Calculated properties

Within r2SCAN, Zr substituting for Hf (14-fold site) in Hf3Ru4Al [R-3m] (1 in 12) is found to have a cell length a of 4.494 Å, a c-axis lattice parameter of 21.97 Å, an average of the 14 shortest interatomic distances from the doping site of 2.940 Å and a change in average atomic volume of 0.180 %.
Within HSE12, a BaGaAlTe4(100) slab [P4/nbm] (slab thickness = 16.8 Å) is found to have an electron affinity χ of 3.79 eV.
Within PBEsol, the neutral oxygen self-interstitial in Zr2O [P-3m1] (O-rich environment, 27 atoms per supercell) is found to have a defect formation energy of -5.72 eV.
Within PET-OMAD-S (machine-learned potential), Ga3Al2N2As3 [R3m] is found to have a lowest zone-center optical phonon frequency (negative if imaginary) of 43.01 cm⁻¹.
a Pd3Ni7(100) slab [C2/m] (slab thickness = 12.7 Å) was studied in HSE03 (remark: doubtful: it includes the strain energy of another functional's geometry), where its E_surf equals 1.27 J/m^2.
Within HSE12, the (010) surface of Ba2CaAg2S4 [C2/m] (8.1 Å film) (remark: doubtful: it includes the strain energy of another functional's geometry) is found to have an E_surf of 0.78 J/m^2.
an IrRh2Zn(100) slab [I4/mmm] (slab thickness = 7.6 Å) was studied in LDA, where its electronic density of states near the Fermi level (within about 0.2 eV) equals 1.157 states/eV per atom.
Within r2SCAN, a ScMo2Al4(101) slab [I4/mmm] (slab thickness = 12.3 Å) is found to have a mean nearest-neighbour distance of 2.621 Å, a film thickness (nucleus to nucleus) of 10.84 Å and a shortest interatomic contact of 2.457 Å.
Ba4Au2S4BrCl [P2/m] was studied in B3PW91 (remark: doubtful: it includes the strain energy of another functional's geometry), where its enthalpy of mixing ΔH_mix from the R-3m end members Ba2AuS2Br and Ba2AuS2Cl equals 23.20 meV/atom.
Within HSE12s+SOC, an In2AlSb3(010) slab [Cm] (slab thickness = 11.5 Å) is found to have a calculated electronic band gap of 0.00 eV.
Within SG4, an YAuO2(11-20) slab [R-3m] (slab thickness = 12.4 Å) (remark: doubtful: it includes the strain energy of another functional's geometry) is found to have an E_surf of 0.93 J/m^2.
Within PBEsol, a neutral Li interstitial in LiIrPb2O6 [R3] (30-atom cell, from the pure elements) is found to have a defect formation energy of -2.11 eV.
Within PBEsol, antimony replacing germanium in Sr3Ga2GeSi [C2] (1/5 substitution) is found to have an electronic density of states near the Fermi level (within about 0.4 eV) of 0.350 states/eV per atom.
Within r2SCAN, YbHO2 [P21/m] is found to have a Hill shear modulus of 70.66 GPa, a VRH-averaged elastic modulus E of 180.0 GPa, a Hill-averaged Poisson ratio of 0.274, a longitudinal acoustic velocity (polycrystalline average) of 5.206 km/s, a polycrystalline shear wave velocity of 2.907 km/s and a θD from elastic constants of 443.8 K.
Within MS0, a neutral arsenic-on-phosphorus antisite defect (site 1 of 4) in In5GaP4As2 [P3m1] (36 atoms/cell) is found to have a calculated widest gap in the density of states around EF of 0.473 eV and a calculated E_LUMO − E_HOMO of 0.473 eV.
Within MACE-MPA-0 (machine-learned potential), the (10-10) surface of BaGdO3 [R-3c] (3.6 Å film) (remark: doubtful: the cells may differ in a second way, such as a distortion that only some of them made, so their differences needn't come from the stated change) is found to have an E_surf of 0.66 J/m^2.
CsRbBr2F2 [I4mm] was studied in HSE06, where its calculated electronic band gap equals 3.80 eV.
Within r2SCAN+D3(BJ)-ATM, Cl substituting for O (1-fold site) in a sheet of CuSO4 (1 in 16) (remark: not the ground state) is found to have a substitutional energy of 1.12 eV.
Within PBEsol, a neutral sulfur-on-selenium antisite defect in KBiSSe [R3m] (28-atom supercell, elemental reference states) is found to have a defect formation energy of -0.07 eV.
Within r2SCAN, bismuth replacing copper (4-fold site) in α-copper(II) orthovanadate (1/6 substitution) is found to have a cell length a of 5.529 Å, a lattice constant b of 5.394 Å, a c-axis lattice parameter of 6.412 Å, an average of the 4 shortest interatomic distances from the doping site of 2.316 Å and a change in average atomic volume of 7.266 %.
TiTaCu [P4/nmm] was studied in EAM (force field) (remark: without LO-TO splitting), where its top zone-centre optical mode equals 243 cm⁻¹.
a TaWMo2C4(11-20) slab [P3m1] (slab thickness = 7.3 Å) was studied in PBEsol, where its E_surf equals 3.64 J/m^2.
A neutral O interstitial in Sn3BiTe4 [R-3m] (32-atom cell, from the pure elements) was studied in SOGGA (remark: doubtful: it includes the strain energy of another functional's geometry), where its defect formation energy equals -1.73 eV.
an AgAl(100) slab [C2/m] (slab thickness = 8.2 Å) was studied in HSE06 (remark: doubtful: it includes the strain energy of another functional's geometry), where its E_surf equals 1.06 J/m^2.
Pb6S2TeSe3 [Cm] was studied in HSE06 (remark: doubtful: it includes the strain energy of another functional's geometry), where its enthalpy of mixing ΔH_mix from the P-3m1 end members Pb3STe2 and Pb3SSe2 equals 6.483 meV/atom.
Within r2SCAN+SOC, gallium replacing tin (10-fold site) in Pd2AgSn4 [R-3m] (1/16 substitution) is found to have an electronic density of states near the Fermi level (within about 0.4 eV) of 0.367 states/eV per atom.
A neutral titanium-on-germanium antisite defect in TiVGe [I4/mmm] (30 atoms/cell) was studied in r2SCAN, where its average nearest-neighbor outward relaxation at the defect site equals 0.053 Å and its largest host-atom relaxation distance equals 0.090 Å.
The (010) surface of IrIn [C2/m] (8.9 Å film) was studied in LDA (remark: doubtful: it includes the strain energy of another functional's geometry), where its E_surf equals 1.67 J/m^2.
Within r2SCAN, Cd2TaNbO7 [Cm] is found to have a ΔHf of -2.41 eV per atom.
TiMo2NbSe8 [Pmm2] was studied in r2SCAN+rVV10, where its electronic density of states near the Fermi level (within about 0.4 eV) equals 0.538 states/eV per atom.
Bismuth replacing tin (site 2 of 2) in TaSn4Se10 [P-3m1] (1/12 substitution) was studied in optPBE-vdW, where its electronic density of states near the Fermi level (within about 0.4 eV) equals 0.264 states/eV per atom.
Within HSE06, Ni7Li4Cu [Pm] is found to have an electronic density of states near the Fermi level (within about 0.4 eV) of 0.284 states/eV per atom, a spin polarisation of the electronic states near the Fermi level of -12.77 % and a maximum local spin moment of 0.918 μB.